First-principles data

When Pt2NiZn in I4/mmm (nonmagnetic calculation) is calculated with hybrid DFT (HSE06), the density of states within about 0.4 eV of the Fermi level is 0.821 states/eV per atom.

We ran hybrid DFT (HSE06) on Co4RhNiAl6 in Imm2 (+0.5% uniaxial strain along [001]) and found that its density of states within about 0.4 eV of the Fermi level is 0.273 states/eV per atom, its spin polarisation near the Fermi level is 8.98 % and its largest spin moment on one atom is 1.249 μB.

We ran DFT (LDA) on Sb2AsTe in C2/m (+4.5% shear deformation between [010] and [100]) and found that its density of states within about 0.4 eV of the Fermi level is 0.572 states/eV per atom.

When MnP-type IrSi in Pnma is calculated with hybrid DFT (HSE06), the density of states within about 0.4 eV of the Fermi level is 0.306 states/eV per atom.

We ran DFT (PBEsol) on Nb3VAs4Te4 in C2 (under 2 GPa) and found that its density of states within about 0.4 eV of the Fermi level is 0.749 states/eV per atom and its largest spin moment on one atom is 0.000 μB.

We ran DFT (PBEsol) on Ta3Nb2CrC6 in P3m1 and found that its density of states within about 0.4 eV of the Fermi level is 0.399 states/eV per atom, its spin polarisation near the Fermi level is 15.24 % and its largest spin moment on one atom is 1.714 μB.

When Co2Pt2CuRu2 in Pm is calculated with DFT (PBEsol), the density of states within about 0.4 eV of the Fermi level is 1.171 states/eV per atom, the spin polarisation near the Fermi level is -15.51 % and the largest spin moment on one atom is 1.779 μB.

We ran HISS on Fe2Co2Cu5Au3 in Cm and found that its density of states within about 0.4 eV of the Fermi level is 0.235 states/eV per atom, its spin polarisation near the Fermi level is -10.14 % and its largest spin moment on one atom is 3.433 μB.